When PbGaBrCl4 in No. 12 is calculated with r2SCAN+rVV10, the electron mass within layers is 0.55 m_e, the electron density of states mass is 2.0 m_e, the effective density of conduction states at 300 K is 6.9e+19 per cm³, the distance to the next conduction band is 0.00 eV, the hole mass is 2.0 m_e and the hole mass within layers is 1.7 m_e.
We ran r2SCAN+rVV10 on CaSb2F12 in No. 5 and found that its electron mass within layers is 0.87 m_e, its electron density of states mass is 0.83 m_e, its effective density of conduction states at 300 K is 1.9e+19 per cm³, its distance to the next conduction band is 0.74 eV, its hole mass is 16 m_e and its hole mass within layers is 10 m_e.